{"compound": "monoclinic S3SeTiZr", "space_group": "Cm", "method": "B3PW91", "calculated bandgap energy [eV]": 1.3}